PBE0-D3(BJ)//ωB97X-D3(BJ) predicts that dissociative ionization of gas-phase BiOF by electron impact to give BiF⁺ + O + 2e⁻ (remark: not checked against measurements) has a thermochemical threshold at 0 K of 11.86 eV.